DFT results

Ba12NiRu3O28 in P1 by r²SCAN => crystallographic density D_x 5.89 g/cc, energy above the convex hull of competing phases 185 meV per atom, E_coh per atom 4.83 eV per atom
Cs2Pd3Se4 in Fmmm by r²SCAN => volume 29.6 Å³ per atom
ZnBe2S3 in Fdd2 by HSE => theoretical minimum direct band gap 4.10 eV
ordered WTe0.5S1.5 in Imm2 by r2SCAN+rVV10 => modulus of rigidity 28 GPa, elastic modulus 70 GPa
Nb3As in Pm-3n by r²SCAN => net magnetization 0.00 μB/atom
LiBa8Ag7Te8F8 in I-4m2 by r2SCAN+rVV10 => formation energy from the elements -2.27 eV per atom
Sr2Ti6O11N2 in C2/m by r²SCAN => compression modulus 146 GPa
L12 VRh3, (211) slab by r²SCAN => surface energy 2.77 J/m²
ordered Hg0.2Zn0.8Te0.2Se0.8 in Imm2 by r²SCAN => theoretical minimum direct band gap 0.59 eV
Fe4CoIn2 in R-3m by r²SCAN => largest site-resolved magnetic moment 2.86 μ_B, magnetization 1.41 T, magnitude of the spin polarization at the Fermi level 47 %, magnetic energy difference ΔE = E_other − E_FM (lowest-energy other order) 94 meV per magnetic atom
SrGa2S4 in Cccm by the study of doping limits (r2SCAN+rVV10, against HSE06's band edges) => n-type pinning energy below the CBM 0.53 eV, p-type pinning energy relative to the VBM 0.49 eV
WTe4Cl6 in C2/c by HSE => theoretical minimum direct band gap 0.82 eV
ordered Cd0.6Zn0.4Te0.2Se0.8 in Imm2, tellurium interstitial (Te_i) by r2SCAN+rVV10 => E_bind (single Te interstitial) -1.93 eV, lattice volume expansion due to a single tellurium interstitial 27.7 Å^3, change in total magnetic moment of the cell on adding one Te atom 0.00 μ_B
AgPS in Pbcn by HSE => theoretical minimum direct band gap 1.76 eV, theoretical band gap with SOC 1.75 eV
ErCu4Al in P-6m2, hydrogen at an interstitial site (H_i) by r²SCAN (remark: 4f moments left out) => E_bind (single H interstitial) 0.27 eV, lattice volume expansion due to a single hydrogen interstitial 1.8 Å^3, change in total magnetic moment of the cell on adding one H atom 0.00 μ_B
Ni4Au2Si7 in C2/m by r2SCAN+rVV10 => modulus of rigidity 75 GPa, elastic modulus 197 GPa